First-principles data

Crystal, Space group, System, Method, Remark, Result
TeSe5, C2, -, r2SCAN+D3(BJ), -, calculated largest eigenvalue gap in the neighborhood of the Fermi level 0.537 eV; calculated HOMO-LUMO gap 0.537 eV
Sc3AlN4, C2/m, "neutral Sc vacancy (site 1 of 2), 32-atom cell", DFT-PBE, -, calculated largest eigenvalue gap in the neighborhood of the Fermi level 0.818 eV; calculated HOMO-LUMO gap 0.000 eV
AlGa3P4, P-42m, under +2.4% of biaxial strain in the (001) plane, WC, -, calculated largest eigenvalue gap in the neighborhood of the Fermi level 1.153 eV; calculated HOMO-LUMO gap 1.153 eV
Hf₃Si₃N₈, R3, "C(N) center (next to 3 Si), 12.5% C substitution", hybrid DFT (HSE06), doubtful, calculated largest eigenvalue gap in the neighborhood of the Fermi level 1.832 eV